Computed values

At the DFT (r2SCAN) level, NbWAl in Cmcm, orthorhombic shows a DOS near E_F (about ±0.2 eV) of 0.369 states/eV per atom, a Drude plasma energy ħω_p averaged over directions of 4.481 eV and an orientationally averaged ρλ figure of merit of 15.53 10⁻¹⁶ Ω m².
At the TM level, CdMgTe2 in P4/mmm, tetragonal shows a DOS near E_F (about ±0.2 eV) of 0.287 states/eV per atom and a Fermi-surface average of v_F of 3.846 10⁵ m/s.
At the WC level, ZrIn2Al in I4/mmm, tetragonal (keeping the ZrIn2Ga lattice) shows a DOS near E_F (about ±0.2 eV) of 0.325 states/eV per atom and a Fermi-surface average of v_F of 6.567 10⁵ m/s.
According to hybrid DFT (HSE06), CoTe5 in P2/m (at 2 GPa) has a DOS near E_F (about ±0.2 eV) of 0.484 states/eV per atom.